Computed values

According to LDA, In2Ga3Al3N8 (Pm, #6) (Pm atomic arrangement with 67% mixed pairs) (remark: doubtful: it includes the strain energy of another functional's geometry) has an energy relative to the Pm order with 60% unlike pairs of -1.076 meV/atom.